{"compound": "B1 niobium carbide", "system": "(110) surface, thickness t = 11.0 Å", "method": "r2SCAN", "work function [eV]": 3.80, "lab value": "NbC (Fm-3m): work function = 4.02 eV (298 K)"}